According to r²SCAN+rVV10, monoclinic CrPSSe₃ in C2/m, #12 (calculated at 600 K) has a median free path ℓ of the phonons that carry heat of 32 nm, a median phonon group velocity (heat-carrying modes) of 2.2 km s⁻¹ and a κ-weighted median phonon relaxation time of 13 ps.
At the DFT-r2SCAN level, monoclinic F₇GeIn in P2₁, #4 (calculated at 300 K) shows a median free path ℓ of the phonons that carry heat of 8.1 nm, a median phonon group velocity (heat-carrying modes) of 2.6 km s⁻¹ and a κ-weighted median phonon relaxation time of 2.9 ps.
At the DFT-r2SCAN level, CaZrS3 in Pnma (at 300 K) shows a median free path ℓ of the phonons that carry heat of 16 nm, a median phonon group velocity (heat-carrying modes) of 2.7 km s⁻¹ and a κ-weighted median phonon relaxation time of 5.2 ps.
According to DFT-r2SCAN, monoclinic NbP₂O₇ (niobium(IV) diphosphate) in P2₁, #4 (calculated at 300 K) has a median free path ℓ of the phonons that carry heat of 14 nm, a median phonon group velocity (heat-carrying modes) of 2.9 km s⁻¹ and a κ-weighted median phonon relaxation time of 4.7 ps.
At the DFT-r2SCAN level, monoclinic Al₂GaP₃ in Cc, #9 (calculated at 600 K) shows a median free path ℓ of the phonons that carry heat of 150 nm, a median phonon group velocity (heat-carrying modes) of 3.9 km s⁻¹ and a κ-weighted median phonon relaxation time of 36 ps.
At the r²SCAN+U level, rhombohedral F₆FeSc in R-3, #148 (calculated at 300 K) shows a median free path ℓ of the phonons that carry heat of 4.8 nm, a median phonon group velocity (heat-carrying modes) of 2.9 km s⁻¹ and a κ-weighted median phonon relaxation time of 1.9 ps.
According to r²SCAN+rVV10, rhombohedral CdInSbTe in R3m, #160 (calculated at 600 K) has a median free path ℓ of the phonons that carry heat of 44 nm, a median phonon group velocity (heat-carrying modes) of 1.7 km s⁻¹ and a κ-weighted median phonon relaxation time of 21 ps.
According to r²SCAN+U, monoclinic Mn₂Na₃O₆Sb in C2/m, #12 (calculated at 600 K) has a median free path ℓ of the phonons that carry heat of 14 nm, a median phonon group velocity (heat-carrying modes) of 3.5 km s⁻¹ and a κ-weighted median phonon relaxation time of 3.7 ps.
At the DFT-r2SCAN level, BaSrCuO3 in C2/m (at 600 K) shows a median free path ℓ of the phonons that carry heat of 16 nm, a median phonon group velocity (heat-carrying modes) of 2.8 km s⁻¹ and a κ-weighted median phonon relaxation time of 5.2 ps.
At the r²SCAN+rVV10 level, monoclinic BiMg₃Sb in P2₁/m, #11 (calculated at 300 K) shows a median free path ℓ of the phonons that carry heat of 67 nm, a median phonon group velocity (heat-carrying modes) of 1.7 km s⁻¹ and a κ-weighted median phonon relaxation time of 35 ps.
According to r²SCAN+U, Mn2Pt2O7 in Fd-3m (at 300 K) has a median free path ℓ of the phonons that carry heat of 44 nm, a median phonon group velocity (heat-carrying modes) of 3.4 km s⁻¹ and a κ-weighted median phonon relaxation time of 10 ps.
At the r²SCAN+U level, Ca2MnSbO6 in P21/m (at 300 K) shows a median free path ℓ of the phonons that carry heat of 32 nm, a median phonon group velocity (heat-carrying modes) of 3.7 km s⁻¹ and a κ-weighted median phonon relaxation time of 7.4 ps.
According to DFT-r2SCAN, monoclinic AlGe₂NdO₇ in P2₁/c, #14 (calculated at 300 K) has a median free path ℓ of the phonons that carry heat of 66 nm, a median phonon group velocity (heat-carrying modes) of 3.3 km s⁻¹ and a κ-weighted median phonon relaxation time of 14 ps.
At the DFT-r2SCAN level, tetragonal diindium trisulfide (calculated at 300 K) shows a median free path ℓ of the phonons that carry heat of 80 nm, a median phonon group velocity (heat-carrying modes) of 2.4 km s⁻¹ and a κ-weighted median phonon relaxation time of 35 ps.
At the DFT-r2SCAN level, orthorhombic GdLu₇O₁₂ in I2₁2₁2₁, #24 (calculated at 600 K) shows a median free path ℓ of the phonons that carry heat of 64 nm, a median phonon group velocity (heat-carrying modes) of 2.6 km s⁻¹ and a κ-weighted median phonon relaxation time of 22 ps.
At the DFT-r2SCAN level, elemental silicon clathrate IV (calculated at 300 K) shows a median free path ℓ of the phonons that carry heat of 650 nm, a median phonon group velocity (heat-carrying modes) of 4.5 km s⁻¹ and a κ-weighted median phonon relaxation time of 140 ps.